Calculated properties

vdW-DF3-opt1 predicts that Ga2TeS (space group P-6m2) (P3m1 order with 0% unlike pairs) (remark: doubtful: it includes the strain energy of another functional's geometry) has a heat of formation of -0.45 eV atom⁻¹.
MS1 gives BaSrSTe (space group R3m) a hole effective mass m_h* harmonically averaged over directions of 0.544 m0.